Calculated properties

- non-crystalline InGaZnO4, O atom (of a hydroxyl; neighbours Ga at 2.02 Å (which has 5 O), Ga at 2.08 Å (4 O), Zn at 2.10 Å (5 O); H at 0.971 Å; 0.97 Å from the defect) at an O vacancy holding two H (charge +2; as one H on metal and a hydroxyl; the missing O was bonded to 1 In and 2 Ga; nearest metals Ga at 1.9 Å, Ga at 2.1 Å, In at 2.3 Å, Zn at 2.9 Å and Zn at 3.1 Å): LAK ΔSCF on r2SCAN geometries (remark: a learned potential made the glass; includes a lasting rearrangement of the glass; without the cell's charged background, about 0.2 eV higher per unit of positive charge) oxygen 1s core-level binding energy minus its mean value in the film without defects 2.02 eV